According to r2SCAN meta-GGA, In₄SbAs₃Si₄S₄ [R3m] has a density of states within about 0.4 eV of the Fermi level of 0.057 states/eV per atom. According to DFT-LDA, MoVP₂ [P3m1] has a density of states within about 0.4 eV of the Fermi level of 0.530 states/eV per atom. According to GGA-PBEsol, Nb₁₁Ta [Immm] ((010) plane strained biaxially by -1%) has a density of states within about 0.4 eV of the Fermi level of 1.386 states/eV per atom, an energy relative to the unstrained cell of 1.857 meV/atom and a mean in-plane stress, positive in tension of -1.590 GPa. According to TM, Fe₃Ta₂Zr [P4/mmm] (AFM, alternating (100) planes) has a density of states within about 0.4 eV of the Fermi level of 0.761 states/eV per atom and a largest spin moment on one atom of 1.082 μB. According to DFT-LDA, PbHf₂KO₆ [C2/c] has a density of states within about 0.4 eV of the Fermi level of 0.221 states/eV per atom. At the BEEF-vdW level, ErTi3N4 [P63/mmc] shows a density of states within about 0.4 eV of the Fermi level of 0.770 states/eV per atom, a spin polarisation near the Fermi level of -54.41 % and a largest spin moment on one atom of 2.470 μB. According to HSE06 hybrid DFT, Sn₂GaIn₂Mg [Ibam] (remark: doubtful) has a density of states within about 0.4 eV of the Fermi level of 0.315 states/eV per atom. At the HSE03 level, SnIn₃Ag₈ [R3m] (lattice parameters set to Cu₈In₃Sn values) shows a density of states within about 0.4 eV of the Fermi level of 0.195 states/eV per atom.